With DFT-r2SCAN, we obtain for Sr2CuRuO6 (space group Cm) a calculated VBM–CBM gap of 0.33 eV.

With DFT-HSE06, we obtain for Ag2SnTe2S (space group Cmc2_1) a calculated VBM–CBM gap of 0.58 eV.